Computed values

[r²SCAN] ScPtPdNi [No. 47], neutral Pt-on-Sc antisite defect (Pt(Sc)), 32-atom cell: density of states within about 0.4 eV of the Fermi level = 0.693 states/eV per atom, spin polarisation near the Fermi level = -46.33 %, net spin moment of the cell = 5.077 μB, largest spin moment on one atom = 0.554 μB
[optPBE-vdW] Ir5In3 [No. 65], neutral vacancy on the Ir sublattice (V(Ir)) (site 2 of 3), 32-atom cell: density of states within about 0.4 eV of the Fermi level = 0.889 states/eV per atom
[HSE] Ti2Nb3Ge3 [P63/mcm], Mo substituting for Ti, 1 in 8 (remark: doubtful: the cells may differ in a second way, such as a distortion that only some of them made, so their differences needn't come from the stated change): density of states within about 0.4 eV of the Fermi level = 0.533 states/eV per atom
[BEEF-vdW] VCoPt14 [No. 123], neutral vacancy on the Pt sublattice (v(Pt)) (site 2 of 5), 32-atom cell: density of states within about 0.4 eV of the Fermi level = 1.280 states/eV per atom, spin polarisation near the Fermi level = -3.45 %, largest spin moment on one atom = 2.055 μB